Calculated properties

ωB97M-V/SMD//B3LYP-D4 with 12 explicit outer waters plus a DLPNO-CCSD(T) correction found without them predicts that the half-reaction [Pd(OH)₃(H₂O)₃]⁺(aq) + 2 e⁻ → [Pd(OH)₃(H₂O)]⁻(aq) + 2 H₂O (remark: the method's mean absolute error on like measurements is 0.09 V) has a standard electrode potential relative to the standard hydrogen electrode (SHE) of 1.11 V.

binary-encounter-Bethe (BEB) theory on Hartree-Fock orbitals with an ωB97M-V threshold gives gaseous BH2I (name: iodoborane) (remark: not checked against measurements) a total electron ionization cross section at 70 eV of 7.79 Å², a total electron ionization cross section at 100 eV of 7.17 Å², a total electron ionization cross section at 200 eV of 5.25 Å², a total electron ionization cross section at 500 eV of 2.90 Å² and a total electron ionization cross section at 1000 eV of 1.71 Å².

harmonic transition-state theory on RPBE//rev-vdW-DF2 predicts that PtO₂* dissociation to PtO* + O* at the (111) surface of platinum has a log10 of the forward rate coefficient in s⁻¹ at 200 °C of 0.8, a log10 of the forward rate coefficient in s⁻¹ at 300 °C of 3.0, a log10 of the forward rate coefficient in s⁻¹ at 400 °C of 4.5, a log10 of the backward rate constant in site⁻¹ s⁻¹ at 300 °C and unit coverages of 2.2 and a log10 of the reactive sticking coefficient at 300 °C of -0.1.

transition-state theory on rev-vdW-DF2//r²SCAN+rVV10 gives the reaction MoCl5 → MoCl4* + Cl* at a full inhibitor layer of pivalic acid (bound by tBuCOOH → C5H9O* + O* + ½ H2; 2.6 per nm²) on clean Mo(110) (in-plane cell area 1.54 nm², pressure of the gas 10 Pa) (remark: not checked against measurements; from a constrained structure, not a true saddle; the adsorbed precursor is ionized, so this holds only at about one per cell; the inhibitors move aside, over an unknown barrier; the top may be a constrained point on the way into the layer; with estimated vibrations) an Arrhenius parameter Ea for the rate constant from the adsorbed state at 400 °C of 0.32 eV, a log10 k_fwd (k_fwd in s⁻¹, adsorbed reactant) at 400 °C of 9.8 and a log10(forward TOF / s⁻¹) at 400 °C, without the back reaction of 2.0.

HSE06 gives Mo at a substitutional site (Mo_Si) in diamond cubic Si (charge -1, spin 1/2, about D2d symmetry, nucleus: Si with 4 Si at 2.35 to 2.36 Å, 5.94 Å from the atom with the most spin, mean of 4 alike) (remark: the isotropic part lacks core polarization) a ²⁹Si principal hyperfine coupling constant (smallest in magnitude) of -0.93 MHz, a ²⁹Si A-tensor principal component of second-largest magnitude of -0.98 MHz and a ²⁹Si A-tensor eigenvalue of greatest magnitude of -1.85 MHz.

r²SCAN gives vacancy-mediated Si diffusion on the W sublattice in W in Im3̄m, cubic (path: the lowest for long-range travel) (remark: the same calculation in PBEsol missed its lab check) a lowest principal value of the elastic dipole difference, saddle point minus orientation-averaged ground state (positive = expansive) of -5.5 eV, an intermediate principal component of the activation elastic dipole, saddle point minus orientation-averaged ground state (positive if it expands the crystal) of 3.4 eV and a max. principal value of the migration dipole tensor, transition state minus orientational average of the ground state (> 0 for expansion) of 3.6 eV.

transition-state theory on r²SCAN+rVV10 predicts that H2 adsorbed on amorphous Al₂O₃ slab with a surface OH density of 7.2 nm⁻² after a single ligand exchange between Mo(NMe2)4 and O-H* giving O-Mo(NMe2)3* and Me2NH (in-plane cell area 1.11 nm², pressure of the gas 10 Pa) (remark: not checked against measurements; a structure isn't fully relaxed; its electronic state is in doubt; one patch of a glass that a learned potential made; the precursor's own reaction is doubtful; the slab has a lower form) has a log10 of the equilibrium fractional coverage of the molecular (non-dissociated) precursor state at 250 °C, ignoring its reactions of -8.8.

r²SCAN gives an Al self-interstitial (Alᵢ) in Al₃Ir in P6₃/mmc, hexagonal (remark: this method missed its lab check on diffusion in compounds; may depend on the cell's size; may not be converged with the cell's size; uses lower magnetic states in which it wasn't relaxed; the crystal distorts easily, so it may depend on the cell) an activation energy for migration within the ab plane of 0.79 eV, a diffusion barrier within the basal plane with the lowest metastable state along the pathway as the energy zero of 0.67 eV, a migration energy Em (∥ c) of 1.52 eV and a migration energy along c, referenced to the lowest-energy metastable state on the migration path of 1.40 eV.

DD-r²SCAN predicts that P on Si's site next to a vacancy of O in α-quartz SiO2 in P3221 (net spin 0 μB at charge +1 and 1 μB at charge 0, in a metastable form at charge 0) (remark: such values missed their lab check) has an E_rel (q = +1, from the q = 0 geometry) of 2.39 eV and an E_rel (q = 0, from the q = +1 geometry) of 2.54 eV.

r²SCAN molecular dynamics gives a recoiling O atom in HfO₂ (baddeleyite-type monoclinic phase with a < b < c and β = 99°, 192-atom cell, T = 0 K, one run, primary knock-on atom bonded to 4 Hf, launched with 20.6 eV at ~3° off [1̄00] and 43° from head-on with a bonded neighbour, aimed to miss the O atom 2.2 Å ahead by 1.2 Å) (remark: may be off, as a trajectory didn't conserve energy well) a recoil atom kinetic energy after 313.05 fs of 0.05 eV and a recoil atom kinetic energy after 470.55 fs of 0.05 eV.

HSE06 predicts that an adatom of Ag on free-standing monolayer 1T-SnS2 (remark: such sites, shapes and spins missed their lab check) has a Δz of Ag above the outermost atomic plane (q = 0) of 1.54 Å, a Bader (QTAIM) charge of the Ag atom, q = 0 of 0.52 e, a μ_spin, net, at charge -1 of 0.0 Bohr magnetons, a separation between the Ag atom and its closest neighbour, S, for q = -1 of 2.52 Å, a Δz of Ag above the outermost atomic plane (q = -1) of 0.77 Å and a Bader (QTAIM) charge of the Ag atom, q = -1 of 0.39 e.

PBE0-D3(BJ)//ωB97X-D3(BJ) gives gaseous TaCl3Br (name: bromotrichlorotantalum) (remark: not checked against measurements; a ground state's spin is unsure) an adiabatic EA of 1.87 eV and an anion VDE of 2.29 eV.

rev-vdW-DF2 gives Zr substituting for one Al atom at a depth of 5.8 Å in Al-terminated RuAl(100) (remark: this method missed its lab check on pure metals) an E_sub (Zr replacing Al, solid Zr and Al as references) of -0.12 eV.

r²SCAN gives an O atom (bonded to 2 In, 1 Ga and 1 Zn; 2.95 Å from the defect) at an O vacancy (charge 0; the missing O was bonded to 2 In and 2 Zn; nearest metals In at 2.1 Å, Zn at 2.1 Å, Zn at 2.6 Å, In at 3.2 Å and In at 3.5 Å) in amorphous multicomponent oxide with In, Ga and Zn cations in a mole ratio of 4:2:3 (remark: such values missed their lab check; a learned potential made the glass; it may ionize in a larger cell; includes a lasting rearrangement of the glass) a ¹⁷O NMR quadrupolar coupling parameter C_Q of -2.74 MHz and a quadrupolar asymmetry parameter ηQ of 0.42.

r²SCAN-D4/SMD//B3LYP-D4 with no outer waters gives the solution-phase equilibrium C₃H₅NO₂S²⁻ + [Cu(H₂O)₆]²⁺ ⇌ [Cu(C₃H₅NO₂S)(H₂O)₃]⁰ + 3 H₂O (solvent: water) (ligand, in any protonation state: L-cysteinate) (remark: the same calculation in ωB97M-V/SMD missed its lab check; the method's mean absolute error on like measurements is 8.8 log units) a base-10 logarithm of the binding constant K at 25 °C of 37.7.

rev-vdW-DF2 gives N in place of one Si atom in the top plane of the Si/Ti-terminated Ti5Si3(0001) surface (remark: this method missed its lab check on pure metals) a substitution energy of N for Si (N referenced to gas-phase NH₃ minus 3/2 H₂, Si to solid Si) of -0.70 eV and a segregation energy relative to the equivalent site 5.1 Å below the surface (negative if this site is favored) of -2.34 eV.

r²SCAN gives Sc replacing Al at the coincidence heterointerface of Al₃Sc(111) and the Ta-terminated (0001) face of WC-prototype TaN (1 antisite/0.87 nm², 1:4 surface-cell match, twist angle 0°, strain in TaN of -1.6% and -1.6%) (remark: not checked against measurements; an idealized interface, with no sites tried inside the TaN) a min E_seg vs. substitutional solute in bulk Al₃Sc (E_seg < 0: segregation favored) of 0.13 eV.

rev-vdW-DF2 predicts that a stack of α-In2Se3 (fourfold side down), α-In2Se3 (fourfold side down) and α-In2Se3 (fourfold side up) (bottom to top) in AbBcA CbBaC AcBbA stacking (stacking notation starts at the bottom, capitals mark anions) (remark: not checked against measurements) has an in-plane lattice constant held at the single-layer value of 4.057 Å.

ωB97M-V//ωB97X-D3(BJ) predicts that gaseous InMe2(NH3) (name: amminedimethylindium) has a contribution of indium 5p atomic orbitals to the molecular orbital holding the excess electron in the dissociated anion of 34 %, a contribution of indium 5s atomic orbitals to the molecular orbital holding the excess electron in the dissociated anion of 32 %, a contribution of carbon 2p atomic orbitals to the molecular orbital holding the excess electron in the dissociated anion of 19 %, a contribution of hydrogen 1s atomic orbitals to the molecular orbital holding the excess electron in the dissociated anion of 5 %, a contribution of carbon 2s atomic orbitals to the molecular orbital holding the excess electron in the dissociated anion of 4 % and an excess-electron MO character beyond the occupied free-atom AO shells in the dissociated anion of 6 %.

rev-vdW-DF2 predicts that solid Sn(dmae)2 (molecular crystal, space group Aea2, 2 formula units per primitive cell) has a volumetric mass density of 1.646 g/cc, a smallest unit cell dimension of 9.988 Å, a second-largest lattice constant of 10.136 Å, a length of the longest crystallographic axis of 11.755 Å and a lowest optical phonon frequency at q = 0 of 7 cm⁻¹.

r²SCAN predicts that a Ga atom (bonded to 4 O; 3.71 Å from the defect) at an O vacancy holding one H (charge +1; as H on metal; the missing O was bonded to 2 In and 1 Zn; nearest metals Zn at 1.9 Å, In at 2.1 Å, In at 2.3 Å, Ga at 3.2 Å and Ga at 3.3 Å) in a-InGaZnO₄ obtained at a quenching rate of 270 K ps⁻¹ (remark: not checked against measurements; a learned potential made the glass; without the cell's charged background, about 0.2 eV higher per unit of positive charge; with the core hole its sign may differ) has an initial-state Ga 1s core-level shift (CLS) from the mean Ga binding energy in the defect-free film of -0.01 eV and an initial-state gallium 1s core-electron binding energy minus that of the same atom without the defect of 0.08 eV.

ωB97M-V//r²SCAN+rVV10 gives AlMe2Cl adsorbed on amorphous Si2N2O with 1.7 NH2, 3.4 OH and 3.4 NH per nm² (coverage 0.85 per nm², intact) (remark: not checked against measurements; one small patch, and a learned potential made the glass; the surface is metastable, as it has a lower form) an E_ads (vs. ½ [AlMe2Cl]2) of -0.92 eV.

HSE06 on r²SCAN geometries predicts that an In atom (neighbours O at 2.02, 2.08, 2.10 and 2.12 Å; nearest metal Zn at 2.88 Å; 2.63 Å from the defect) at an O vacancy (charge +1; the missing O was bonded to 1 In and 3 Zn; nearest metals Zn at 1.9 Å, Zn at 1.9 Å, Zn at 2.5 Å, In at 2.6 Å and In at 3.3 Å) in amorphous indium-zinc oxide (1:3 In:Zn) (remark: a learned potential made the glass; it may ionize in a larger cell; this form is never the stable one in HSE06) has a site-projected s spin magnetisation (PAW sphere) of 0.004 electrons, an α minus β p-electron population in the atom's PAW sphere of -0.001 electrons and a net spin of d character in the atom's projector augmented-wave sphere of 0.001 electrons.

GGA-PBEsol predicts that randomly placed Cl atoms on Cu sites in Cu in Fm3̄m, cubic (concentration of 2.9 per 100 host sites) has a g(EF), electronic density of states per atom at the Fermi level of 0.29 states/(eV atom).